We ran HSE06 on Cl18Nb6Zr [R-3] and found that its calculated direct band gap is 1.32 eV and its calculated Eg^SOC is 1.25 eV.

In the lab, GeSb4Te7 (amorphous) shows an optical gap of 0.5 eV (film, optical transmission). We ran HSE06 on hexagonal GeSb4Te7 and found that its calculated direct band gap is 0.55 eV, its calculated Eg^SOC is 0.09 eV and its calculated lowest direct bandgap including spin-orbit interaction is 0.09 eV.

As measured, Ag2CO3 (monoclinic, P21/m) has a band gap of 2.5 eV. We ran HSE06 on β-Ag2CO3 and found that its calculated direct band gap is 2.25 eV and its calculated Eg^SOC is 2.24 eV.

When S4Tl2U [Pbam] is calculated with HSE06, the calculated direct band gap is 1.39 eV, the calculated Eg^SOC is 0.99 eV and the calculated lowest direct bandgap including spin-orbit interaction is 1.07 eV.

We ran HSE06 on Bi2Cs3Rb3 [P3m1] and found that its calculated direct band gap is 0.54 eV, its calculated Eg^SOC is 0.05 eV and its calculated lowest direct bandgap including spin-orbit interaction is 0.05 eV.

We ran HSE06 on HN6P3Sr [P21/c] and found that its calculated direct band gap is 5.88 eV and its calculated Eg^SOC is 5.86 eV.

When CsF6PuRb2 [P21/c] is calculated with r2SCAN, the calculated direct band gap is 1.35 eV and the calculated Eg^SOC is 1.07 eV.

When C12H15N3O7S [P21] is calculated with HSE06, the calculated direct band gap is 3.49 eV and the calculated Eg^SOC is 3.49 eV.

When AsHgS2 [C2] is calculated with HSE06, the calculated direct band gap is 2.46 eV, the calculated Eg^SOC is 1.83 eV and the calculated lowest direct bandgap including spin-orbit interaction is 2.44 eV.

We ran HSE06 on C4H16Cd2O15S [C2/c] and found that its calculated direct band gap is 6.49 eV and its calculated Eg^SOC is 6.45 eV.

We ran HSE06 on C14H12Cl2N2O [P-1] and found that its calculated direct band gap is 3.17 eV and its calculated Eg^SOC is 3.14 eV.

When CuF5Rh [C2/c] is calculated with HSE06, the calculated direct band gap is 3.35 eV.

We ran HSE06 on C12H9Br3N2Zn [P-1] and found that its calculated direct band gap is 2.78 eV and its calculated Eg^SOC is 2.74 eV.

We ran r2SCAN on CeGe2O6 [C2/c] and found that its calculated direct band gap is 2.31 eV.

We ran HSE06 on Li2CrV(PO4)2(OH)2 [P-1] and found that its calculated direct band gap is 3.40 eV.

We ran HSE06 on C14H11Br2N [P21] and found that its calculated direct band gap is 3.55 eV and its calculated Eg^SOC is 3.53 eV.